We ran DFT (r2SCAN) on Zn-for-Si substitution at the (112)[1-10] symmetric tilt grain boundary in MoSi2 with the C11b structure (segregation site: most open Si, boundary area per solute atom = 0.82 nm²) (remark: not checked against measurements) and found that its segregation energy from a substitutional site in bulk MoSi2 (negative if bound) is -0.21 eV.
When Mo substituting for Si at the coincidence interface of tetragonal MoSi2(110) with TiN(001) (single antisite per 1.06 nm², domain-matched 6:12 in surface cells, rotated 1.7°, residual strain of 2.7% and -3.8% in the TiN) is calculated with DFT (r2SCAN) (remark: not checked against measurements; an idealized interface, with no sites tried inside the TiN), the segregation energy from a substitutional site in bulk MoSi2 (negative if bound) (most stable site) is -4.14 eV.
We ran DFT (r2SCAN) on silicon on Mo sites in the tetragonal MoSi2(110) / Ta-terminated WC-type TaN(0001) coincidence interface (substituting on the most compressed Mo site, one antisite atom per 0.71 nm², matched at 4:9 surface cells, rotated by 0.1°, TaN strained by 2.8% and 2.5%) (remark: not checked against measurements; an idealized interface, with no sites tried inside the TaN) and found that its segregation energy from a substitutional site in bulk MoSi2 (negative if bound) is -0.53 eV.
We ran DFT (r2SCAN) on Cl substituting for Si at the coincidence interface of tetragonal MoSi2(110) with β-Si3N4(0001) (substituting for Si on the interface plane, one solute atom per 0.53 nm², matched at 3:1 surface cells, rotated by 29.9°, Si3N4 strained by 3.1% and 2.8%) (remark: not checked against measurements; an idealized interface, with no sites tried inside the Si3N4; the solute relaxes over 1 Å off that site) and found that its segregation energy from a substitutional site in bulk MoSi2 (negative if bound) is -1.99 eV.